We ran PBEsol on dilithium metasilicate in #36 and found that its computed E_gap is 5.2 eV.